hexagonal BeIn2P2S in P-6m2; DFT-PBE; formation enthalpy: -0.02 eV per atom
tetragonal LuNi2B2C in I4/mmm; DFT-PBE; density of electronic states g(E) within roughly 0.2 eV on either side of the Fermi level: 0.488 states/eV per atom
monoclinic ZnAl2GeN4 in Pm, in the ZnAl2SnN4 lattice; DFT-PBEsol; hole eff. mass (directional harmonic avg.): 0.588 m_0
Ga2AsCl in Pmn21, -1% biaxial strain in the (001) plane; DFT-PBEsol; hole eff. mass (directional harmonic avg.): 0.801 m_0; strain energy E_s: 0.793 meV atom⁻¹; avg. in-plane stress (+ = tension): -0.397 GPa
rhombohedral Sc in R-3m, ε_biax = -1% in the (0001) plane; DFT-PBEsol; a-axis lattice constant: 3.223 Å; c: 23.25 Å; calculated density: 3.212 g/cc; mean nearest-neighbour distance: 3.171 Å; shortest Sc nearest-neighbour distance: 3.159 Å; maximum first-shell Sc–neighbour separation r_max: 3.223 Å; vs experiment: unstrained Sc (α, P63/mmc): density 2.99 g/cm³ (293 K)
orthorhombic VIrSi2 in Pmc2_1, ε_biax = -1% in the (001) plane; PET-MAD-S 1.6 (machine-learned potential); volume per atom: 13.2 A^3/atom
rhombohedral ordered Hf0.6Ti0.4N in R-3m, uniaxially strained by +1% along [0001]; DFT-PBEsol; volume per atom: 10.6 A^3/atom
hexagonal MoSeTe in P6_3mc, ε_biax = +1.6% in the (0001) plane; DFT (LDA); volume per atom: 22.1 A^3/atom
Mg2PCl in R3m, +1.2% biaxial strain in the (0001) plane; MACE-MPA-0 (machine-learned potential); strain energy E_s: 2.120 meV atom⁻¹; avg. in-plane stress (+ = tension): 1.104 GPa
δ-AuSn, ε_biax = +1% in the (10-10) plane; DFT-r2SCAN; c: 5.656 Å; calculated density: 11.33 g/cc; mean nearest-neighbour distance: 2.854 Å; shortest Sn nearest-neighbour distance: 2.879 Å; maximum first-shell Sn–neighbour separation r_max: 2.882 Å; strain perpendicular to the (10-10) plane: -1.579 %; vs experiment: unstrained AuSn (NiAs type, P63/mmc): a = 4.31, c = 5.51 Å; unstrained AuSn (P63/mmc): density 11.833 g/cm³ (287.8 K, specific gravity of alloy at this composition)
orthorhombic Mg9Eu4Sm7Ni4 in Cmmm; PBE+U; a-axis lattice constant: 14.96 Å; b-axis lattice constant: 22.70 Å; c: 3.750 Å
4H-SnS2; optB88-vdW; volume per atom: 23.5 A^3/atom